Computed values

HSE06 gives V_In with 3 added H near the a-HfO₂/a-In₂O₃ interface (3.0 Å into the amorphous In2O3 from interface 1) (remark: one site in one model; the glass itself may hold the carrier; includes a wider rearrangement of the stack; an unsure charge correction; this method missed its lab check) a transition level above valence band of amorphous In2O3 (+6/+2) of 1.32 eV.